DFT results

We ran hybrid DFT (HSE06) on ZrOSe (space group P213) and found that its calculated minimum direct band gap is 3.62 eV.
We ran hybrid DFT (HSE06) on F$_{8}$Mg$_{3}$Na$_{2}$ (space group #12) and found that its calculated minimum direct band gap is 9.25 eV.
When AsLiSr (space group #62) is calculated with hybrid DFT (HSE06), the calculated minimum direct band gap is 1.68 eV and the calculated E$_{g}$ (with SOC) is 1.61 eV.
When Ga3BN4 (space group Cm) is calculated with hybrid DFT (HSE06), the calculated minimum direct band gap is 3.64 eV and the calculated E$_{g}$ (with SOC) is 3.64 eV.